Simulation summary

* 5-layer stack of BN in Ab Ca Ab Bc Ca stacking, sites lettered from the bottom, anions in capitals: HSE06 on r2SCAN+rVV10 geometries (remark: not checked against measurements) mean electrostatic potential at the atomic positions in layer 2 referenced to that in layer 1 (bottom layer counted first) -87.8 mV, mean electrostatic potential at the atomic positions in layer 3 referenced to that in layer 2 (bottom layer counted first) 115.1 mV, mean electrostatic potential at the atomic positions in layer 4 referenced to that in layer 3 (bottom layer counted first) 117.5 mV, mean electrostatic potential at the atomic positions in layer 5 referenced to that in layer 4 (bottom layer counted first) 91.7 mV